Simulation summary

According to ωB97M-V/SMD//B3LYP-D4 with no outer waters, the aqueous [Au(C₂H₄NO₂)(OH)(H₂O)]⁺ ion (square planar, singlet, ligand bound by 1 amine N and 1 carboxyl O; ligand, in any protonation state: glycinate) has an IAO-derived charge on the gold atom of 1.47 e, a net IAO partial charge on the bound glycinate of -0.21 e, a q_IAO(OH ligand) of -0.50 e, an IAO fragment charge of coordinated H2O of 0.24 e and a max q_IAO(H) of 0.465 e.

According to ωB97M-V/SMD//B3LYP-D4 with no outer waters, aqueous [Au(C2H3N3)2(H2O)2]³⁺ (square planar, singlet, ligand bound by 2 ring N, protonated at ring N ×2; ligand, in any protonation state: 1,2,4-triazole) has an IAO-derived charge on the gold atom of 1.52 e, a mean intrinsic atomic orbital charge per 1,2,4-triazole ligand of 0.48 e, an average IAO charge per water ligand of 0.26 e and a max q_IAO(H) of 0.475 e.

At the ωB97M-V/SMD//B3LYP-D4 with no outer waters level, the aqueous [Au(CH₃N₅)₂(OH)₂]⁺ ion (square planar, singlet, ligand bound by 2 ring N, protonated at ring N ×2; ligand, in any protonation state: 5-aminotetrazolate) shows an IAO-derived charge on the gold atom of 1.44 e, a mean intrinsic atomic orbital charge per 5-aminotetrazolate ligand of 0.29 e, a mean IAO partial charge on the OH ligands of -0.51 e and a max q_IAO(H) of 0.403 e.

At the ωB97M-V/SMD//B3LYP-D4 with no outer waters level, aqueous-phase [Au(C₃H₄N₂)₂(H₂O)₂]3+ (square planar, singlet, ligand bound by 2 ring N, protonated at ring N ×2; ligand, in any protonation state: imidazole) shows an IAO-derived charge on the gold atom of 1.49 e, a mean intrinsic atomic orbital charge per imidazole ligand of 0.49 e, an average IAO charge per water ligand of 0.26 e and a max q_IAO(H) of 0.472 e.